First-principles data

Q: What does DD-PBE0 on HSE06 geometries give for the C_O–Zr_Si center in alpha-quartz SiO₂ (charge +1, spin 1/2, about C1 symmetry, nucleus: Si with 4 O at 1.59 to 1.65 Å, 2.73 Å from the atom with the most spin) (remark: a lower, rearranged state exists)?
A: The net spin on the atom (in its Voronoi cell) is 0.006 electrons.

Task: estimate the binary-encounter-Bethe (BEB) theory on G0W0 levels//ωB97X-D3(BJ) result for gaseous C3H6 (name: propene) (remark: not checked against measurements).
Answer: electron energy at the peak of the ionization cross section 72 eV

Q: What does HSE06 give for S on Si's site near the interface of pseudomorphic Si0.75Ge0.25 on Si(001) (2.1 Å into the Si from interface 1, at a site bonded to 4 Si) (remark: one site in one model)?
A: The net spin moment (charge state +2) is 0.00 μB, the length of the S atom's shortest bond, to Si (charge state +2) is 2.411 Å and the intrinsic atomic orbital (IAO) charge of the S atom (charge state +2) is -0.08 e.

Q: What does harmonic transition-state theory on optB88-vdW//rev-vdW-DF2 give for SiH₂N(C(CH₃)(NCH₃))(CH₃)(ads) → Me-amd(ads) + SiH₂(ads) on NiSi(010) with Ni/Si termination (axes b < a < c) (Me-amd: N,N'-dimethylacetamidinate) (remark: the same calculation in rev-vdW-DF2 missed its lab check on barriers)?
A: The log10 of the forward rate constant in s⁻¹ (200 °C) is 8.2, the log10 of the forward rate constant in s⁻¹ (300 °C) is 9.0, the log10 of the forward rate constant in s⁻¹ (400 °C) is 9.6 and the log10 of the backward rate constant in s⁻¹ (300 °C, per site at unit coverages) is 2.1.

Q: What does LAK on r2SCAN geometries give for an O atom (bonded to 1 In and 2 Ga at 1.88 to 2.22 Å) in amorphous In-Ga-O with In:Ga = 2:1 (defect-free, quenched sample 7) (remark: such values missed their lab check; a learned potential made the glass)?
A: The quadrupole coupling C_Q of ¹⁷O is 2.69 MHz.

Task: estimate the RPBE//rev-vdW-DF2 result for the reaction Sc(MeCp)3* → Sc(MeCp)2* + (MeCp)* on Al/Sc-terminated Al3Sc(111) precovered with 10.3 Sc per nm² (2.03 nm² cell) (remark: a lower path, on which other bonds change too, may exist; no saddle, as the path falls straight to the products; a reactant or product has no intact minimum).
Answer: energy of the proposed path's top relative to the gas-phase reactant -1.21 eV

Q: What does LAK ΔSCF on r2SCAN geometries give for a Ga atom (neighbours O at 1.87, 1.92, 2.02 and 2.12 Å; H at 1.63 Å; nearest metal In at 3.02 Å; 1.63 Å from the defect) at an O vacancy holding one H (charge +1; as H on metal; the missing O was bonded to 1 In and 2 Ga; nearest metals Ga at 1.6 Å, In at 2.5 Å, Ga at 2.8 Å, Ga at 2.8 Å and In at 3.2 Å) in a-InGaZnO (In:Ga:Zn = 2:3:1) (remark: not checked against measurements; a learned potential made the glass; includes a lasting rearrangement of the glass; without the cell's charged background, about 0.2 eV higher per unit of positive charge)?
A: The core-level Ga 2p binding-energy shift (relative to its element's mean in the defect-free film) is 0.15 eV.

Task: estimate the optB88-vdW on rev-vdW-DF2 geometries result for an ordered monolayer of the carboxylic acid C9H18O2 (R-COOH → RCOO* + H*, R = octyl, H* on a surface anion) on bare AlN(10-10) (3.24 molecules per nm², 1 per cell) (remark: not checked against measurements).
Answer: reaction energy per molecule (from the uncoated surface and the gas, negative if favourable) -5.50 eV

Q: What does r2SCAN on HSE06 geometries give for the Mg_Hf–Ta_Hf center in ordered Hf₀.₅Zr₀.₅O₂ (No. 7) (polar orthorhombic phase, Hf and Zr in alternate (001) planes, charge 0, spin 1/2, about C1 symmetry)?
A: The net spin on all the Hf atoms is -0.01 electrons, the net spin on all the Mg atoms is -0.01 electrons, the net spin on all the O atoms is 1.03 electrons, the net spin on all the Ta atoms is 0.00 electrons and the net spin on all the Zr atoms is -0.02 electrons.

Task: estimate the rev-vdW-DF2 result for the reaction Ir(acac)(CO)2* + O* → Ir(acac)(CO)* + CO2* on Ir(111) precovered with 7.4 O per nm² (1.61 nm² cell, acac: acetylacetonate) (remark: this method missed its lab check on clean surfaces' barriers; the clean surface's value is doubtful; the barrier may be too low, as DFT didn't follow the whole path; the clean surface's cell may differ in width).
Answer: energy of the transition state less that on the clean surface, both relative to the gas 2.05 eV

Task: estimate the r2SCAN+rVV10 result for the band of the bend of SiH bonded to two Ge and Si (mixed with the twist of SiH2 bonded to C and Si; 3 modes per cell) at the reacting site after the step SiH3CH3(g) → SiH2CH3* + H* (at the two atoms of one dimer (bare Si and bare Si)) on clean Si0.5Ge0.5(001)-2×1 (2.5 nm² cell) (remark: the product may have lower forms).
Answer: harmonic wavenumber (intensity-weighted mean) 615 cm-1 and harmonic wavenumber with D in place of H 460 cm-1

Q: What does HSE06 on r2SCAN geometries give for an H atom (of a hydroxyl; nearest O at 1.013 and 1.56 Å; its O has In at 2.25 Å (which has 5 O), In at 2.28 Å (6 O), In at 2.36 Å (7 O)) at interstitial H (charge -1; as a hydroxyl; nearest metals In at 2.5 Å, In at 2.5 Å, In at 2.6 Å, In at 2.8 Å and In at 3.2 Å) in amorphous In-Ga-O with In:Ga = 3:1 (remark: such values missed their lab check, which had only other elements; a learned potential made the glass; metals trap two of the electrons, and in HSE06 such forms are almost never as stable as charge +1; includes a lasting rearrangement of the glass)?
A: The quadrupole coupling C_Q of ²H is 0.162 MHz and the field-gradient asymmetry η is 0.08.

Task: estimate the r2SCAN+rVV10 result for an unsupported 6-cation-layer HfO₂ (101) slab cleaved from the tetragonal P42/nmc phase (indexed on a 3.6 × 3.6 × 5.2 Å cell, bare, doped with 2 Y for Hf and 1 O vacancy per 45 Å² cell, dopants in the outermost cation layer) (remark: not checked against measurements; the doped film is only metastable).
Answer: mean change on doping in the bond vectors of cation layer 1 (counted from the face near the dopants) 0.40 Å, mean change on doping in the bond vectors of cation layer 2 (counted from the face near the dopants) 0.43 Å, mean change on doping in the bond vectors of cation layer 3 (counted from the face near the dopants) 0.11 Å, mean change on doping in the bond vectors of cation layer 4 (counted from the face near the dopants) 0.04 Å, mean change on doping in the bond vectors of cation layer 5 (counted from the face near the dopants) 0.01 Å and mean change on doping in the bond vectors of cation layer 6 (counted from the face near the dopants) 0.01 Å

Q: What does RPBE-D3//r2SCAN+rVV10 give for GaN(0001) with OH on three of every four top Ga atoms and H₂O on the fourth, with adsorbed N₂H₄ (coverage 0.95 per nm², intact) (remark: not checked against measurements; the slab has an unscreened polarization field; the surface is metastable, as it has a lower form; at best metastable, as a reacted form is lower in r2SCAN+rVV10)?
A: The adsorption energy (negative if bound) is -0.69 eV.

Task: estimate the harmonic transition-state theory on rev-vdW-DF2 result for dissociation of adsorbed Al(CH₃)₂Cl into Al(CH₃)₂* and Cl* on Al-terminated Al₃Ti(110) bearing 3.6 CH₃CH(CH₃)O per nm² (1.4 nm² cell) (remark: this method missed its lab check on clean surfaces' barriers; the saddle has no imaginary mode on a rigid slab; the layer rearranges into a higher form than its reference, and a lower one may exist; any barrier to entering the layer is left out; may be too fast, as any rise to the separated fragments isn't counted).
Answer: log10 of the reaction probability per collision from the gas (300 °C, if the layer doesn't block it) -3.2

Task: estimate the PBEsol on r2SCAN+rVV10 geometries result for rutile TiO2 with 1 In for Ti and 1 P for Ti in 16 formula units (lowest arrangement found, stress-free, space group Cm, the ideal rutile cell's axes a ≤ b) (remark: this method missed its lab check).
Answer: optical permittivity along a 6.70, optical permittivity along b 6.70 and optical permittivity along c 8.08

Task: estimate the r2SCAN result for O diffusion along the Σ17 (530)[001] symmetric tilt grain boundary in bcc Mo (remark: this method missed its lab check; the path in the bulk is nearly flat, and its top is unsure).
Answer: activation energy in the easiest direction minus the bulk's 1.11 eV and activation energy in the easiest direction minus the bulk's, plus the segregation energy -1.18 eV

Q: What does RPBE//rev-vdW-DF2 give for the surface reaction CHCCH_ads → CHC_ads + CH_ads at the Hf/N-terminated (100) surface of HfN (remark: not checked against measurements)?
A: The reaction energy (each species adsorbed separately) is 1.54 eV.

Task: estimate the r2SCAN molecular dynamics result for one impact of a neutral 25 eV Xe atom on Cl/Si(100)-(2×1) (two Cl per dimer, one on each atom) (incident along the normal, on a line that passes 1.91 Å from Si 1.2 Å below the top and 0.14 Å from Si 2.5 Å below the top, slab at 0 K, depths below the host's highest atom, negative above it) (remark: one trajectory, not a mean).
Answer: kinetic energy of the projectile (at 67.8 fs) 20.91 eV, kinetic energy of the projectile (at 79.7 fs) 19.34 eV, kinetic energy of the projectile (at 95.3 fs) 12.72 eV, kinetic energy of the projectile (at 134.3 fs) 4.03 eV, kinetic energy of the projectile (at 282.7 fs) 0.06 eV and kinetic energy of the projectile (at 408.7 fs) 0.12 eV

Q: What does RPBE//rev-vdW-DF2 give for cyclo[CCHCHCHCH] adsorbed on Si-terminated PtSi(011) (axes b < a < c) precovered with 12.7 Pt per nm² (1.58 nm² cell) (remark: the same calculation in rev-vdW-DF2 missed its lab check on clean surfaces; the surface itself rearranges; the layer rearranges into a lower form than its reference; an adsorbed state may be short-lived; the layer is metastable)?
A: The formation energy (against CH4(g) and H2(g)) is 7.19 eV and the change in adsorption energy from the clean surface (positive if weaker) is 0.65 eV.

Q: What does r2SCAN with semicore states give for a Zn atom (bonded to 4 O at 1.91 to 2.18 Å) in amorphous Ga-Zn-O with Ga:Zn = 1:5 (defect-free, quenched sample 4) (remark: such values missed their lab check; a learned potential made the glass; the sign means little, as η is near 1)?
A: The quadrupole coupling C_Q of ⁶⁷Zn is 25.7 MHz.

Q: What does ωB97M(2) with measured sublimation enthalpies and rev-vdW-DF2's formation energy of the solid give for the reaction 2 MoOCl4(g) + Si2H6(g) → MoSi2(s) + MoO2Cl2(g) + 3 Cl2(g) + 3 H2(g) (remark: the same calculation in ωB97M-V missed its lab check)?
A: The reaction enthalpy at 298 K is 3.39 eV.

Task: estimate the r2SCAN result for heavily doped GaSb (F-43m) with 1.56% substitution of Ga by Zn ([Zn] = 2.7×10²⁰ cm⁻³) (periodic array of neutral dopants, at the undoped r2SCAN+rVV10 lattice) (remark: the same calculation in HSE06 missed its lab check).
Answer: change from spin-orbit coupling in the optical effective mass (undoped host with as many holes in rigid bands) 24 %

Task: estimate the PBEsol on HSE06 geometries result for the Sc_Si–Oᵢ center in 4H-SiC (4H polytype, charge +1, spin 1, on the quasi-cubic site of Si, about C1 symmetry, nucleus: Si with 1 O at 1.68 Å and 3 C at 1.84 to 1.86 Å, 2.63 Å from the atom with the most spin) (remark: the ground state is unsure; the isotropic part lacks core polarization).
Answer: isotropic ²⁹Si hyperfine coupling a -14.6 MHz and axial ²⁹Si hyperfine coupling b (A∥ = a + 2b) -1.90 MHz